Task: estimate the DFT-PBE result for a (010) slab of TiMo (space group No. 65) (9.3 Å thick film).
Answer: mean distance to the nearest neighbour 2.677 Å, distance between the film's outermost nuclei 6.973 Å and shortest distance between two atoms 2.675 Å

Task: estimate the GFN1-xTB (tight binding) result for rock-salt boron phosphide.
Answer: density of states within about 0.4 eV of the Fermi level 0.329 states/eV per atom

Q: What does r²SCAN+rVV10 give for W₃MoSe₄Te₃S (space group No. 6) (remark: doubtful: it includes the strain energy of another functional's geometry)?
A: The formation energy is -0.46 eV per atom.

Task: estimate the EAM (force field) result for a (001) slab of MoSi2-type Au₂Al (space group No. 139) (17.5 Å thick film).
Answer: surface energy 1.40 J/m²